Computed values

Crystal	System	Method	Remark	Average back-bond ICOHP to Si before surface modification (bonds that stay intact, surface Si that receives 1 added I) [eV]	Final-state average ICOHP of the unbroken back bonds to Si of surface Si atoms having 1 added I neighbors [eV]
silicon (111), monolayer hydrogen-terminated (one H per top Si atom), after 5.2 H per nm² are replaced by iodine	1.15 nm² slab cell	r2SCAN+rVV10	from a provisional projection	-5.55	-5.51